Crystal & Method & Remark & Thermochemical threshold energy at 0 K [eV] \\
\hline
the gas-phase dissociative electron attachment e⁻ + Zr(NMe2)(OH) → Zr(NMe2)⁻ + OH & B2GP-PLYP-D3(BJ)//ωB97X-D3(BJ) & not checked against measurements; a ground state's spin is unsure; spin-contaminated & 5.11 \\